Simulation summary

hybrid DFT (HSE06) predicts that As<sub>2</sub>Se<sub>3</sub> (R-3m) has a theoretical smallest direct band-gap energy E<sub>g</sub>,dir of 0.86 eV. Experimentally, As2Se3 (phase not stated) has a smallest direct gap of 2.0 eV (single crystal, 300 K, optical absorption).
r²SCAN+rVV10 predicts that TaNbSiTe4 (P21) has a maximum over directions of the lattice thermal conductivity (LTC) at 300 K using r²SCAN with a dispersion correction of 17.8 W/m-K.
r²SCAN, for the best-conducting or the mean polarisation predicts that ZnAl (P63/mmc) has a lowest plasmon excitation energy (polarization-averaged or polarized along the best-conducting direction) of 14.30 eV.
hybrid DFT (HSE06) gives LaSbO<sub>4</sub> (P2<sub>1</sub>/c) a theoretical E<sub>g</sub> of 4.17 eV.
r²SCAN+rVV10 predicts that SbSeS<sub>5</sub> (P1) has a magnetization M of 0.00 μ_B/atom.
r²SCAN+U predicts that MnNi<sub>2</sub>F<sub>6</sub> (P4<sub>2</sub>/mnm) has a ΔE<sub>f</sub> of -2.52 eV/atom.
hybrid DFT (HSE06) predicts that AlMg<sub>2</sub>CuTe<sub>4</sub> (I-42m) has a theoretical E<sub>g</sub> of 2.53 eV.
r²SCAN+rVV10 gives SnCo<sub>2</sub>Ti<sub>2</sub>Te (I-42d) (temperature: 300) a phonon thermal conductivity κ<sub>ph</sub> in the direction where it is highest, from the Boltzmann equation with r2SCAN at 300 K of 20.62 W/m-K, a κ<sub>L</sub> (avg., isotopically pure, 300 K, r2SCAN-BTE) of 20.74 W/m-K, a r2SCAN BTE 4ph share of heat-carrying phonon scattering at T = 300 K of 2.8 %, a Λ at κ<sub>cum</sub>/κ<sub>L</sub> = 0.5 (r2SCAN phonon BTE, 300 K) of 96.4 nm, a lattice thermal conductivity along the a axis at 300 K from the Boltzmann transport equation with r2SCAN of 20.62 W/m-K and a lattice thermal conductivity along the b axis at 300 K (BTE, r2SCAN) of 20.62 W/m-K.
DFT (r2SCAN) predicts that Cu<sub>2</sub>Mn<sub>3</sub>As<sub>3</sub> (I4/mmm) has an average volume per atom of 16.1 Å^3/atom.
phonons alone in r²SCAN, at 300 K predicts that Rh<sub>2</sub>RbAs<sub>2</sub> (I4/mmm) has an electronic mean free path ℓ at T = 300 K calculated with r²SCAN of 11.5 nm.
Boltzmann equation in PET-MAD, on a structure that the potential relaxed and DFT didn't gives AgAuAs2Te2 (P21/c) (temperature: 300) a coherence (tunnelling) conductivity normalised to total κ<sub>L</sub> at 300 K (BTE, MLIP force constants) of 13.09 %, a Γ<sub>4ph</sub>/Γ<sub>total</sub> of heat-carrying modes (300 K, BTE, ML potential) of 17.4 %, a thermal-conductivity-weighted median phonon mean free path at 300 K from the BTE with a machine-learning interatomic potential of 18.2 nm, a κ<sub>lat</sub> (a axis, 300 K, MLIP-BTE) of 1.02 W/m-K, a lattice thermal conductivity along the b axis at 300 K from the Boltzmann transport equation with a machine-learning potential of 0.57 W/m-K and a MLIP-based BTE lattice thermal conductivity along c at 300 K of 1.13 W/m-K.
r²SCAN, with independent particles predicts that WTi<sub>2</sub>B<sub>4</sub> (Imm2) has a 193 nm k value of the film of 2.04, a film refractive index at 193 nm of 2.06 and a layer thickness d (OD = 3, λ = 193 nm) of 52 nm.
DFT-PBEsol predicts that SrPt2Al (R-3m) has an average volume per atom of 21.5 Å^3/atom.
DFT (r2SCAN) predicts that BeZnTe<sub>2</sub> (P-4m2) has an average volume per atom of 25.6 Å^3/atom.
DFT-PBEsol gives Zr4MoGe3 (P-31m) a ρ<sub>ph</sub>(300 K) along the most conductive axis of 62.60 μΩ-cm, a ρ<sub>max</sub>/ρ<sub>min</sub> over crystal directions of 2.36, a phonon-limited electrical resistivity at 77 K from the Ziman formula of 15.62 μΩ-cm, a phonon-limited temperature coefficient of resistivity α (300 K) of 0.363 % per K, an electron momentum relaxation time at 300 K (Drude model) of 10.3 fs and a ħω_p (PBEsol) of 2.17 eV.
r²SCAN+rVV10 gives Ru<sub>3</sub>Ti<sub>3</sub>AsP<sub>2</sub> (Cm) an incompressibility of 224 GPa.